DFT results

DFT (r2SCAN) gives CsLiCd3S4 (space group R3m) a density of 4.34 g cm⁻³ and an E_hull (compound itself excluded from the hull) of 42 meV per atom.
r2SCAN+U predicts that Cl₁₀K₂Ni₃Tl₂ (space group C2/m, no. 12) has a density of 3.97 g cm⁻³ and an E_hull (compound itself excluded from the hull) of 9 meV per atom.
DFT (r2SCAN) predicts that Cu₄InMn (space group F-43m, no. 216) has a density of 8.53 g cm⁻³, a cohesive energy of 3.59 eV/atom and a DOS at E_F of 0.30 per eV per atom.
DFT (r2SCAN) gives WIrP (space group P-62m) (no spin) a density of 16.11 g cm⁻³, a cohesive energy of 6.47 eV/atom and a DOS at E_F of 0.17 per eV per atom.
DFT (r2SCAN) predicts that Be₄CeIr₄ (space group P4₂/nmc, no. 137) has a density of 13.20 g cm⁻³, an E_hull (compound itself excluded from the hull) of 34 meV per atom, a cohesive energy of 5.95 eV/atom and a DOS at E_F of 0.07 per eV per atom.
DFT-PBEsol predicts that zinc-blende palladium hydride has a density of 9.81 g cm⁻³ and a DOS at E_F of 0.23 per eV per atom.
DFT (r2SCAN) gives Cu₃Ga₄O₁₂Y (space group C2/m, no. 12) a density of 5.37 g cm⁻³, an E_hull (compound itself excluded from the hull) of 51 meV per atom and a cohesive energy of 4.80 eV/atom.
DFT-PBE predicts that Nb₃Ni (space group Pm-3n, no. 223) has a density of 8.50 g cm⁻³, an E_hull (compound itself excluded from the hull) of 52 meV per atom, a cohesive energy of 6.51 eV/atom and a DOS at E_F of 1.08 per eV per atom.
r2SCAN+rVV10 gives silver thioarsenate (space group Pmn2₁, no. 31) a density of 5.02 g cm⁻³ and a cohesive energy of 3.24 eV/atom.
DFT (r2SCAN) predicts that K₂Mn₂O₆Re (space group C2/m, no. 12) has a density of 5.13 g cm⁻³, an E_hull (compound itself excluded from the hull) of 104 meV per atom and a cohesive energy of 4.85 eV/atom.
r2SCAN+rVV10 predicts that BiCaCs (space group P4/nmm, no. 129) has a density of 4.76 g cm⁻³ and a cohesive energy of 2.77 eV/atom.
r2SCAN+rVV10 predicts that Cl₆CuRb₂Sb (space group Fm-3m, no. 225) has a density of 3.54 g cm⁻³, an E_hull (compound itself excluded from the hull) of 19 meV per atom and a cohesive energy of 3.16 eV/atom.
DFT (r2SCAN) gives magnesium azide (space group I4₁/amd, no. 141) a density of 0.46 g cm⁻³, an E_hull (compound itself excluded from the hull) of 321 meV per atom and a cohesive energy of 4.26 eV/atom.
DFT-PBE predicts that C₃Nb₇Te₈ (space group P-3m1, no. 164) has a density of 7.00 g cm⁻³, an E_hull (compound itself excluded from the hull) of 20 meV per atom, a cohesive energy of 5.60 eV/atom and a DOS at E_F of 0.36 per eV per atom.
r2SCAN+U gives potassium dititanate (space group C2/c, no. 15) a density of 3.24 g cm⁻³ and an E_hull (compound itself excluded from the hull) of 45 meV per atom.
DFT (r2SCAN) predicts that GeRhTh (space group I4₁md, no. 109) has a density of 10.49 g cm⁻³, an E_hull (compound itself excluded from the hull) of 12 meV per atom, a cohesive energy of 6.05 eV/atom and a DOS at E_F of 0.67 per eV per atom.
DFT (r2SCAN) gives MgMnO3 (space group R-3) a density of 4.39 g cm⁻³, an E_hull (compound itself excluded from the hull) of -12 meV per atom and a cohesive energy of 5.15 eV/atom.
DFT (r2SCAN) predicts that lithium orthosilicate (space group Cm, no. 8) has a density of 2.42 g cm⁻³, an E_hull (compound itself excluded from the hull) of 46 meV per atom and a cohesive energy of 4.99 eV/atom. Experimentally, Li4SiO4 (P21/m) has a density of 2.392 g/cm³.
DFT (r2SCAN) gives ordered LiTa₀.₅Nb₀.₅O₂ (space group P-6m2, no. 187) a density of 7.68 g cm⁻³, an E_hull (compound itself excluded from the hull) of 0 meV per atom and a cohesive energy of 6.21 eV/atom.
DFT (r2SCAN) gives HoPdSc (space group Pnma, no. 62) a density of 7.79 g cm⁻³ and a DOS at E_F of 0.97 per eV per atom.
DFT (r2SCAN) predicts that lithium thiophosphate (space group P-43m, no. 215) has a density of 1.40 g cm⁻³, an E_hull (compound itself excluded from the hull) of 11 meV per atom and a cohesive energy of 3.56 eV/atom.
DFT (r2SCAN) predicts that RuS₄Ta₂ (space group Pnnm, no. 58) has a density of 8.54 g cm⁻³, an E_hull (compound itself excluded from the hull) of 72 meV per atom, a cohesive energy of 5.89 eV/atom and a DOS at E_F of 0.17 per eV per atom.
DFT (r2SCAN) predicts that Li₃NbNi₃O₈ (space group C2/m, no. 12) has a density of 4.86 g cm⁻³, an E_hull (compound itself excluded from the hull) of 74 meV per atom and a cohesive energy of 5.04 eV/atom.
DFT-PBE gives Mg4PdO5 (space group R-3m) a density of 4.64 g cm⁻³, an E_hull (compound itself excluded from the hull) of 150 meV per atom and a cohesive energy of 4.62 eV/atom.
DFT (r2SCAN) predicts that CrO₆RaSbSr (space group F-43m, no. 216) has a density of 7.45 g cm⁻³ and a cohesive energy of 5.09 eV/atom.
r2SCAN+U gives FeTcO3 (space group P-1) a density of 6.16 g cm⁻³.
DFT (r2SCAN) gives AgF₅K (space group P2₁, no. 4) a density of 3.86 g cm⁻³, an E_hull (compound itself excluded from the hull) of 32 meV per atom and a cohesive energy of 2.81 eV/atom.
DFT (r2SCAN) predicts that SmIn4Te5 (space group R-3m) has a density of 6.35 g cm⁻³, an E_hull (compound itself excluded from the hull) of 82 meV per atom and a DOS at E_F of 0.39 per eV per atom.
r2SCAN+rVV10 gives Ag₂RaSe₄Sn (space group I222, no. 23) a density of 6.32 g cm⁻³, an E_hull (compound itself excluded from the hull) of -28 meV per atom and a cohesive energy of 3.63 eV/atom.
r2SCAN+rVV10 predicts that vanadium antimonate (space group P1, no. 1) has a density of 5.68 g cm⁻³, an E_hull (compound itself excluded from the hull) of 67 meV per atom and a cohesive energy of 5.26 eV/atom. Experimentally, VSbO4 (P42/mnm) has a density of 5980 kg/m³.
r2SCAN+rVV10 gives Cu₂Te₃ (space group Immm, no. 71) a density of 6.48 g cm⁻³, an E_hull (compound itself excluded from the hull) of 141 meV per atom, a cohesive energy of 3.07 eV/atom and a DOS at E_F of 0.33 per eV per atom.
DFT (r2SCAN) gives FeKSe₂ (space group Pna2₁, no. 33) a density of 3.64 g cm⁻³ and a cohesive energy of 3.50 eV/atom.